First-principles data

Q: What does RPBE on rescaled PBEsol geometries give for a suspended (111)-oriented film, 1.2 nm in thickness, of Ni (nickel) (Fm-3m) (6-layer slab)?
A: The largest atomic magnetic moment is 0.72 μB, the lowest atomic magnetic moment (negative if opposed to the largest) is 0.67 μB and the net sum of the atomic magnetic moments (per 6-atom cell) is 4.20 μB.

Q: What does r2SCAN give for (111) cleavage of PbTe (lead telluride) (Fm-3m) (fracture surfaces ending in Te and Pb layers respectively, originally 1.89 Å apart) (remark: may depend on the slab's thickness)?
A: The largest atomic magnetic moment (rigidly separated, far apart) is 0.24 μB.

Task: estimate the PBEsol on rescaled r2SCAN geometries result for an isolated [100] nanowire with a diameter of 1.32 nm, made of ScAl (Pm-3m) (modeled as a periodic Al12Sc12 cell of 24 atoms).
Answer: largest atomic magnetic moment 0.10 μB, lowest atomic magnetic moment (negative if opposed to the largest) -0.01 μB and net sum of the atomic magnetic moments (per 24-atom cell) 0.22 μB

Q: What does r2SCAN give for cleavage fracture on a (100) plane decorated with Ir_Ti substitutional defects in TiN (titanium nitride) (Fm-3m) (Ir at 2.79 atoms per nm² = 1 per 4 primitive cells of the plane, no net charge, fracture between atomic planes spaced 2.12 Å, Ti+N-terminated on both sides)?
A: The largest atomic magnetic moment (at a rigid opening of 0.65 Å) is 0.44 μB, the largest atomic magnetic moment (at a rigid opening of 0.9 Å) is 0.43 μB and the largest atomic magnetic moment (rigidly separated, far apart) is 0.40 μB.

Task: estimate the RPBE on rescaled r2SCAN geometries result for an isolated [110] nanowire with a diameter of 0.96 nm, made of Al3Zr (zirconium trialuminide) (I4/mmm) (D0_23, 24-atom axial repeat (Al18Zr6)) (remark: functionals differ widely on its moments).
Answer: largest atomic magnetic moment 0.00 μB